DFT results

compound & experimental value & method & computed band gap [eV] \\
\hline
chalcopyrite AlAgTe$_{2}$ & band gap = 2.27 eV & HSE & 2.07 \\